DFT results

gallium selenide (GaSe2) (P-1) by r2SCAN+rVV10 => single-crystal elastic constant C11 82.5 GPa, single-crystal elastic constant C12 10.6 GPa, single-crystal elastic constant C13 8.6 GPa, single-crystal elastic constant C22 33.2 GPa, single-crystal elastic constant C23 21.5 GPa, single-crystal elastic constant C33 61.0 GPa